Calculated properties

Task: estimate the DFT-LDA result for a (110)-oriented Hf₂Au₃ surface in #129 (film 9.9 angstroms in thickness).
Answer: density of states within about 0.2 eV of the Fermi level 0.523 states/eV per atom

Q: What does DFT (PBEsol) give for a neutral O monovacancy (next to 2 Cu and 4 Mg) in Mg₅CuNi₂O₈ in #123 (32 atoms per supercell)?
A: The density of states within about 0.4 eV of the Fermi level is 0.218 states/eV per atom, the spin polarisation near the Fermi level is -17.39 %, the net spin moment of the cell is 3.829 μB and the largest spin moment on one atom is 1.316 μB.

Task: estimate the r2SCAN meta-GGA result for Te substituting for Sb in SrMn₂Sb₂ in #164 (1 in every 12 substituted).
Answer: lattice constant a 4.588 Å, lattice constant c 7.733 Å, mean distance from the doped site to its 4 nearest neighbours 2.847 Å and change in volume per atom -0.251 %

Q: What does DFT (PBEsol) give for PdTl₂Br₄Cl₂ in #139 (remark: doubtful: the gap is so narrow that the bands may be inverted)?
A: The mean electron effective mass is 0.37 electron masses.

Q: What does r2SCAN meta-GGA give for Hg substituting for In in ordered In₀.₅Ga₀.₅Sb in #21 (1 in every 8 substituted)?
A: The density of states within about 0.4 eV of the Fermi level is 0.367 states/eV per atom.

Task: estimate the mBEEF result for FeNiGe in P-62m.
Answer: density of states within about 0.4 eV of the Fermi level 0.633 states/eV per atom, spin polarisation near the Fermi level -51.46 % and largest spin moment on one atom 2.462 μB

Task: estimate the r2SCAN meta-GGA result for Hg substituting for Ga (site 2 of 2) in MnGa2S2Se2 in P1 (1 in 10).
Answer: computed widest gap near the Fermi level 1.533 eV and computed gap between filled and empty levels 0.000 eV

Task: estimate the r2SCAN meta-GGA result for Zr₆CN₄O in #5.
Answer: density of states within about 0.4 eV of the Fermi level 0.292 states/eV per atom, shear modulus (Hill average) 145.5 GPa, Young's modulus (Hill average) 363.0 GPa, energy of mixing from Zr6C5O and Zr6N5O in the C2/m structure -27.38 meV/atom, Poisson's ratio (Hill average) 0.247 and longitudinal speed of sound in a polycrystal 7.803 km/s

Task: estimate the SevenNet-l3i5 (machine-learned potential) result for S substituting for As (next to 3 Ga and 1 In) in ordered In₀.₅Ga₀.₅As in #25 (1 in every 12 substituted).
Answer: substitution energy -0.25 eV

Q: What does r2SCAN meta-GGA give for MgHfNi in #189?
A: The volume is 16.8 Å³ per atom.

Q: What does r2SCAN+D3(BJ) give for a sheet of SiSSe in P21/c (3 layers)?
A: The ionization potential is 6.42 eV.

Task: estimate the DFT (PBEsol) result for Sr substituting for Ba (site 2 of 2) in Ba2BiNbO6 in C2/c (1 in 8).
Answer: substitution energy 0.11 eV